Simulation summary

1. KLu2NbO6 (R3): BLYP (remark: doubtful) direction-averaged hole mass mh (harmonic mean) 3.008 m0
2. Ti4S7O (P1): PBEsol (remark: doubtful: the result may have an error that comes from the set-up or the analysis) d_avg (Ti site to first-shell neighbours) 2.254 Å
3. Ti3Zn2Al (P4/mmm): PET-OMat-S (machine-learned potential) elastic modulus C44 95.47 GPa, νH 0.298, longitudinal wave velocity of the polycrystalline aggregate 5.642 km s⁻¹, vt (polycrystal) 3.024 km s⁻¹, θD^el 401.1 K
4. Cd3HgSe4 (R3m): HSE12s mean atomic volume 29.0 Å³/atom